Formula	Symmetry	Functional	Volume [Å³/atom]
Al₇Co₄Ir	Pmmm	PBE	14.9